| Compound | Space group | Method | Result | expt. |
|---|---|---|---|---|
| MgCaAuAg | F4̄3m | DFT (r2SCAN) | density of states within about 0.2 eV of the Fermi level 0.434 states/eV per atom; mean Fermi velocity 8.652 10⁵ m/s; Drude plasma energy (mean over directions) 6.584 eV; resistivity times mean free path, ρλ (mean over directions) 10.72 10⁻¹⁶ Ω m² | - |
| Cu₃In₂Ge | P6/mmm | hybrid DFT (HSE06) | bulk modulus 83 GPa | - |
| Ca₂Co₂CSi | C2/m | HISS | density of states within about 0.4 eV of the Fermi level 0.230 states/eV per atom | - |
| hcp Au | P63/mmc | DFT-PBEsol | elastic Debye temperature 164.8 K | Au (3-layer polytype, Fm-3m): Debye temperature 170 K (calorimetric, Debye curve fitted where Cm = half of 3R) |